- Fr2ZnFe(CN)6 (space group Fm-3m): DFT (r2SCAN) mean electron mass 4.30 m_e